formula	case	functional	remark	result
IrCl* → Ir* + Cl* step on the mixed Al–Ir-terminated IrAl(110) slab	-	optB88-vdW//rev-vdW-DF2	the same calculation in rev-vdW-DF2 missed its lab check	E_TS − E_IS, with the adsorbed reactant as initial state 0.64 eV
As substituting for Si at the (114)[1-10] symmetric tilt grain boundary in C11b MoSi2	substituting for Si 1.6 Å from the boundary plane, one solute atom per 0.81 nm²	r2SCAN meta-GGA	not checked against measurements	segregation energy relative to a substitutional site in bulk MoSi2 (negative = favorable segregation) -0.15 eV
amorphous ternary oxide containing indium and gallium in a mole ratio of 2 to 1	In atom (neighbours O at 2.09, 2.09, 2.13, 2.20, 2.37 and 2.38 Å; nearest metal Ga at 3.25 Å; 2.84 Å from the defect) at interstitial H (charge 0; as H on metal; nearest metals In at 2.1 Å, Ga at 2.7 Å, In at 2.8 Å, In at 3.2 Å and Ga at 3.2 Å)	HSE06 on r2SCAN geometries	a learned potential made the glass; the structure isn't a minimum in HSE06; this method's Ga and In couplings were 30 to 70% too small in two measured radicals; the isotropic part lacks core polarization; this form is never the stable one in HSE06	Fermi contact term for ¹¹⁵In -43.9 MHz; principal value of A(¹¹⁵In) with the smallest magnitude -38.1 MHz; ¹¹⁵In hyperfine coupling tensor principal component (intermediate in magnitude) -46.4 MHz; A_max(¹¹⁵In) (hyperfine principal value of largest magnitude) -47.3 MHz
amorphous Si3N4 with 4.3 NH2 and 4.3 NH per nm²	reaction [C7H5O2]* + Ru(tmm)(CO)3 → [C7H5O2]Ru(tmm)(CO)2* + CO (Ru(tmm)(CO)3 = tricarbonyl(trimethylenemethane)ruthenium) at a full inhibitor layer of benzoic acid (bound by PhCOOH + NH2* → C7H5O2* + NH3; 4.3 per nm²), 1.16 nm² cell, gas at 10 Pa	transition-state theory on optB88-vdW//r2SCAN+rVV10	not checked against measurements; from a constrained structure, not a true saddle; its edge-sharing tetrahedra may be unusually reactive; one patch of a glass that a learned potential made; the slab has a lower form; with estimated vibrations	log10 of the rate constant from the adsorbed state in s⁻¹ at 250 °C -39.5